{"compound": "B1 RbF", "method": "AM05", "remark": "doubtful", "m_h* (harmonic average over directions) [m₀]": 3.106}
{"compound": "C₄H₆N₄O₃Se₂", "space_group": "P1̄", "method": "rVV10", "remark": "doubtful", "m_h* (harmonic average over directions) [m₀]": 5.417}
{"compound": "C3H9ClSi", "space_group": "P21/m", "system": "at 4 GPa", "method": "TM", "m_h* (harmonic average over directions) [m₀]": 1.507}
{"compound": "NaNbO3", "space_group": "P4mm", "method": "DFT-PBEsol", "remark": "doubtful", "m_h* (harmonic average over directions) [m₀]": 1.592}